DFT (r2SCAN) gives a (101) slab of CaAg2Ga (Pnma) an electron work function of 2.93 eV.